Computed values

Crystal & Space group & System & Functional & Remark & Result \\
\hline
α-quartz SiO2 & P3221 & As on Si's site next to interstitial H, net spin 1 μB at charge -1 and 0 μB at charge -2, in a metastable form at charge -2 & DD-r2SCAN & it has rearranged away from the named sites; one charge is never the lowest (negative U); the pair isn't bound at some charges; such barriers missed their lab check, and real ones can be far lower & classical capture barrier from the configuration-coordinate curves (electron capture at charge -1) 0.02 eV; Marcus capture barrier (electron capture at charge -1) 0.01 eV \\
baddeleyite-type HfO2 & - & Nb–vacancy complex (Nb_Hf–V_O), O site with Hf coordination number 3 and average bond distance 2.08 Å, supercell moment 0 μB for charge +3, 1 μB for charge +2 & HISS & the pair isn't bound at some charges; the host also self-traps holes; such barriers missed their lab check, and real ones can be far lower & classical capture barrier from the configuration-coordinate curves (hole capture at charge +2) 1.49 eV; Marcus capture barrier (hole capture at charge +2) 1.21 eV \\
diamond-cubic Ge & - & C–vacancy complex (C_Ge–V_Ge), N↑ − N↓ equivalent to 2 μB at q = -2 and 1 μB at q = -3 & DFT-HSE06 & the spin is unsure; less sure for a partly filled level; depends on the cell's size; from an extrapolated curve; such barriers missed their lab check, and real ones can be far lower & classical capture barrier from the configuration-coordinate curves (electron capture at charge -2) 0.04 eV \\
baddeleyite (ZrO2) & - & substitutional S impurity at the O site (S_O), O site with Zr coordination number 3 and average bond distance 2.09 Å, supercell moment 0 μB for charge +2, 1 μB for charge +1 & DD-r2SCAN & it has rearranged away from the named sites; a lower electronic state was found; one charge is never the lowest (negative U); the carrier changes its orbital on the way; the host also self-traps holes; such barriers missed their lab check, and real ones can be far lower & classical capture barrier from the configuration-coordinate curves (hole capture at charge +1) 0.05 eV; Marcus capture barrier (hole capture at charge +1) 0.05 eV \\
4H-SiC & P63mc, #186 & Si monovacancy (V_Si), at a cubic (k) Si lattice site, total spin moment 2 μB in the -2 charge state and 1 μB in the -3 charge state & DD-r2SCAN & from an extrapolated curve; such barriers missed their lab check, and real ones can be far lower & classical capture barrier from the configuration-coordinate curves (electron capture at charge -2) 0.06 eV \\
sapphire (Al2O3) & - & substitutional Os impurity at the Al site (Os_Al), N↑ − N↓ equivalent to 2 μB at q = +1 and 1 μB at q = 0 & HISS & from an extrapolated curve; such barriers missed their lab check, and real ones can be far lower & classical capture barrier from the configuration-coordinate curves (hole capture at charge 0) 2.07 eV \\
wurtzite GaN & P63mc & Au on Ga's site, net spin 1 μB at charge -1 and 0 μB at charge -2 & DFT-r2SCAN & from an extrapolated curve; such barriers missed their lab check, and real ones can be far lower & classical capture barrier from the configuration-coordinate curves (hole capture at charge -2) 1.54 eV \\
β-Ga2O3 & - & interstitial Ga (Ga_i), N↑ − N↓ equivalent to 0 μB at q = +3 and 1 μB at q = +2 & DD-r2SCAN & one charge is never the lowest (negative U); the host also self-traps holes; such barriers missed their lab check, and real ones can be far lower & classical capture barrier from the configuration-coordinate curves (hole capture at charge +2) 1.38 eV \\
c-Si & - & substitutional Mg atom (Mg_Si), N↑ − N↓ equivalent to 2 μB at q = 0 and 1 μB at q = -1 & DFT-r2SCAN & the spin is unsure; the carrier changes its orbital on the way; from an extrapolated curve; such barriers missed their lab check, and real ones can be far lower & classical capture barrier from the configuration-coordinate curves (hole capture at charge -1) 0.47 eV \\
beta-Si3N4 & P63/m, #176 & H interstitial (H_i), N↑ − N↓ equivalent to 1 μB at q = 0 and 0 μB at q = -1, higher-lying local minimum at q = -1 & HISS & one charge is never the lowest (negative U); one vibration describes it poorly; such barriers missed their lab check, and real ones can be far lower & classical capture barrier from the configuration-coordinate curves (hole capture at charge -1) 0.45 eV; Marcus capture barrier (hole capture at charge -1) 0.26 eV \\
zinc-blende SiGe & F-43m & Rh on Si's site, an ordered alloy, net spin 1 μB at charge 0 and 0 μB at charge -1 & DD-r2SCAN & the same atoms are lower as another defect; from an extrapolated curve; such barriers missed their lab check, and real ones can be far lower & classical capture barrier from the configuration-coordinate curves (electron capture at charge 0) 0.03 eV; classical capture barrier from the configuration-coordinate curves (hole capture at charge -1) 0.84 eV \\
zircon-type HfSiO4 & - & Si monovacancy (V_Si), N↑ − N↓ equivalent to 1 μB at q = -3 and 0 μB at q = -4, higher-lying local minimum at q = -3 & HISS & one charge is never the lowest (negative U); an unsure charge correction; the carrier changes its orbital on the way; from an extrapolated curve; such barriers missed their lab check, and real ones can be far lower & classical capture barrier from the configuration-coordinate curves (hole capture at charge -4) 0.54 eV \\
InGaZnO4 & P2/m, #10 & Sn–vacancy complex (Sn_In–V_O), ordered-cation model, In site coordinated by 6 O at 2.19 Å on average and O site by 3 In and 1 Zn at 2.12 Å on average, total magnetization 1 μB (q = +2) and 0 μB (q = +1) & DFT-HSE06 & one charge is never the lowest (negative U); the pair isn't bound at some charges; from an extrapolated curve; such barriers missed their lab check, and real ones can be far lower & classical capture barrier from the configuration-coordinate curves (electron capture at charge +2) 0.01 eV \\
hexagonal La2O3 & P-3m1, #164 & La monovacancy (V_La), N↑ − N↓ equivalent to 1 μB at q = 0 and 0 μB at q = -1, higher-lying local minimum at q = 0 & HISS & the same atoms are lower as another defect; such barriers missed their lab check, and real ones can be far lower & classical capture barrier from the configuration-coordinate curves (electron capture at charge 0) 2.39 eV; Marcus capture barrier (electron capture at charge 0) 2.34 eV \\